According to PBEsol, Ca2TiO4 (space group No. 61) (remark: this method missed its lab check) has a theoretical electronic band gap of 2.40 eV.
At the HSE06 on r2SCAN+rVV10 geometries level, tetragonal (P42/nmc) Hf0.5Zr0.5O2 with Sc on 6.25% of the cation sites and Ta on 6.25% of the cation sites (stress-free, one quasi-random Hf14Zr14Sc2Ta2O64 cell) (remark: not checked against measurements) shows a theoretical electronic band gap (counting any defect levels) of 5.54 eV.
According to HSE06 on r2SCAN+rVV10 geometries, Lu/Nb co-substituted Pca2₁ ZrO2 (Lu on 12.5% of cation sites, Nb on 12.5% of cation sites) (stress-free, one Zr24Lu4Nb4O64 SQS, most favourable unconstrained ferroelectric reversal path identified in a cell of 32 f.u.) has a theoretical electronic band gap (at the transition state) of 4.72 eV.
According to r2SCAN+rVV10, the 180° domain wall on the (31-40) plane in wurtzite CdSe (IDB*, kink density 1 per 3.5 cells, wall displacement via kink migration) (remark: not checked against measurements; small changes of the gap are unreliable) has a theoretical electronic band gap (of a single domain, on the supercell's k-mesh) of 1.09 eV, a theoretical electronic band gap (with the walls, on the supercell's k-mesh) of 1.12 eV, a valence-band offset relative to a single domain of 0.00 eV and a change in conduction band minimum from the single-domain value of 0.03 eV.